Simulation summary

SiO2 on the polar faces of 4H-SiC (model 4), added O atom (bonded to 3 Si at 1.78 to 1.85 Å; 1.5 Å into the 4H-SiC from the interface at the Si face (0001) of 4H-SiC) at a regular C-C bond with added O (charge +2; 0.9 Å into the 4H-SiC from the interface at the Si face (0001) of 4H-SiC) in a stack
functional: r²SCAN ΔSCF on HSE06 geometries
remark: atoms' shifts narrowly missed their lab check; one small model of the interface; atoms move off their sites; the passivant doesn't stay bonded at the defect; a bond of the stack has broken; the named bond stays whole, and another breaks; includes this model's interface dipole
ΔBE(O 1s) vs. the interior mean of defect-free amorphous SiO2: 1.57 eV

surface reaction NH3* → NH2* + H* over Ru(10-15) at a chd coverage of 1.2 per nm², 1.69 nm² cell, chd: 1,3-cyclohexadiene
functional: RPBE//rev-vdW-DF2
remark: the clean surface's cell may differ in width
transition-state energy relative to that on the clean surface, both referenced to the gas phase: 0.50 eV

bare β-Mo2N(001), recoil ejection of N from the surface, outermost N atom with 5 N-Mo bonds to the surface, recoil along the outward surface normal, 1.44 nm² cell, 0 K
functional: r²SCAN molecular dynamics
remark: not checked against measurements
Eth for recoil ejection: 8.52 eV
recoil threshold in units of the frozen-atom removal energy: 1.03

amorphous mixed oxide of indium, gallium and zinc in the atomic proportions 3:2:1, In atom (bonded to 6 O; 3.29 Å from the defect) at an O vacancy (charge +2; the missing O was bonded to 1 In and 2 Ga; nearest metals Ga at 1.9 Å, Ga at 2.1 Å, In at 2.1 Å, In at 3.3 Å and Ga at 3.5 Å)
functional: LAK on r²SCAN geometries
remark: such values missed their lab check, which had only other elements; a learned potential made the glass; includes a lasting rearrangement of the glass
quadrupole coupling constant C_Q of ¹¹⁵In: -232 MHz

(10-10) surface of AlN with one OH group bound to each outermost aluminum atom and one hydrogen atom to each outermost nitrogen atom, Si atom (bonded to 4 Cl, and to 2 O of the surface) of intact adsorbed SiCl4, 1.08 nm⁻² coverage
functional: HSE06 ΔSCF on r²SCAN+rVV10 geometries
remark: its lab check passed, but had no case like this; the surface is metastable, as it has a lower form; at best metastable, as a reacted form is lower
Si 2p3/2 core-level binding energy (CLBE, from the surface's pre-adsorption vacuum level, aligned to one measured peak): 108.15 eV

a Si vacancy near the interface of SiO2 on Si0.75Ge0.25(110) strained to Si, 6.5 Å into the Si0.75Ge0.25 from interface 2, at a site bonded to 2 Ge + 2 Si
functional: HSE06
remark: one site in one model; this method missed its lab check
disproportionation energy U_eff for 2 D^q → D^(q+1) + D^(q−1), q = +1: 0.10 eV
disproportionation energy U_eff for 2 D^q → D^(q+1) + D^(q−1), q = 0: 0.86 eV

Ga-site vacancy with 3 H atoms added, near the interface of Al2O3 on (0001) GaN, 3.4 Å deep in GaN, interface 1, Ga-face (0001) GaN/Al2O3
functional: HSE06
remark: one site in one model; includes a wider rearrangement of the stack; not checked against measurements
EB (positive = exothermic binding) from 3 atomic H, same charge 0 on both sides of the reaction: 14.44 eV
binding energy of 3 H atoms with respect to free atoms, positive for bound, Fermi level at the GaN conduction-band edge: 9.79 eV

gaseous GaClI2, name: chlorodiiodogallium
functional: binary-encounter-Bethe (BEB) theory on Hartree-Fock orbitals with an ωB97M-V threshold
remark: this method missed its lab check
peak value of the total electron ionisation cross-section Q_ion: 15.4 Å²

CaF2(111) facet, reaction Ca* + 2 F* + PMe3(g) → Ca vacancy + CaF2(PMe3)(g) at a top Ca atom (originally bonded to 7 F), 1.52 nm² surface cell
functional: RPBE//r²SCAN+rVV10
remark: not checked against measurements
overall reaction energy, normalized per atom removed: 4.12 eV

Fe [Im-3m], cleavage through a sheet of interstitial H in the (100) plane, 3.22 H per nm² or 1 per 4 primitive cells of the plane, neutral cell, cut between atomic planes 1.39 Å apart
functional: PBEsol
maximum local magnetic moment at a rigid opening of 0.25 Å: 2.41 Bohr magnetons
maximum local magnetic moment at a rigid opening of 0.45 Å: 2.51 Bohr magnetons
maximum local magnetic moment at a rigid opening of 0.6 Å: 2.56 Bohr magnetons
maximum local magnetic moment at a rigid opening of 0.65 Å: 2.58 Bohr magnetons
maximum local magnetic moment at a rigid opening of 0.9 Å: 2.64 Bohr magnetons
maximum local magnetic moment at a rigid opening of 1.4 Å: 2.82 Bohr magnetons

cod* + O* → cyclo[CCH2CH2CHCHCH2CH2CH]* + OH* step on a Rh(100) slab, cod: 1,5-cyclooctadiene
functional: rev-vdW-DF2
TS C···H distance (bond cleavage): 1.38 Å
H-O separation at the saddle point for the nascent bond: 1.25 Å
imaginary frequency of the transition state (magnitude, rigid slab): 1450 cm^-1
net charge on the adsorbate at the saddle point (Bader partitioning): -0.75 e
ZPE correction to Ea,fwd: -0.13 eV

Zn4SeS3 [P-43m], Ni on Zn's site, an ordered alloy
functional: HSE06
remark: less sure for a partly filled d or f shell; the host's gap may be too narrow; this method missed its lab check
(0/-) level relative to the valence band maximum: 2.13 eV
(0/-) level's depth below the conduction band minimum: 0.90 eV